Simulation summary

ωB97M-V//r²SCAN+rVV10 predicts that the reaction Ga(C2H5)2* + F* + Zn(C2H5)2(g) → Ga(C2H5)3* + ZnF(C2H5)(g) at a top Ga atom (originally bonded to 6 F) on GaF<sub>3</sub>(01-12) (6-fold coordinated site) (in-plane supercell area: 2.01 nm2) (remark: not checked against measurements; a state may be metastable) has a ΔE<sub>uptake</sub> of the ligand of -0.10 eV. r²SCAN+rVV10 predicts that the reaction Al* + F* + HI(g) → AlI* + HF(g) at a top Al atom (originally bonded to 3 F and 3 O) on fluorinated α-Al2O3(0001), with 10.2 F per nm² (in a rebuilt form of the surface, 1.37 nm² cell) (remark: not checked against measurements; the surface has many rebuilt forms, and lower ones may exist) has a ΔE<sub>uptake</sub> of the ligand of 0.01 eV. rev-vdW-DF2//r²SCAN+rVV10 gives the reaction ZrCl2* + F* + SiCl4(g) → ZrCl3* + SiFCl3(g) at a top Zr atom (originally bonded to 6 F; already out on the surface, 6.4 Å from its lattice site) on F-covered monoclinic ZrO<sub>2</sub>(-111), 18.0 F atoms/nm² (on a reconstructed surface, cell area 1.33 nm²) (remark: not checked against measurements; the surface has many rebuilt forms, and lower ones may exist; the surface is metastable, as it has a lower form) a ΔE<sub>uptake</sub> of the ligand of -0.22 eV. r²SCAN+rVV10 gives the reaction Al* + F* + HCOOH(g) → Al(HCOO)* + HF(g) at a top Al atom (originally bonded to 6 F) on 6-fold site of α-AlF<sub>3</sub>(01-12) (in-plane supercell area: 1.92 nm2) (remark: not checked against measurements) a ΔE<sub>uptake</sub> of the ligand of -1.12 eV.